{"formula": "CFO adsorbed on Pt(111)", "xc": "rev-vdW-DF2", "smallest bond length between C of the adsorbate and Pt of the surface [Å]": 1.98, "r(O–C) within the adsorbate [Å]": 1.19, "r(C–F) within the adsorbate [Å]": 1.37}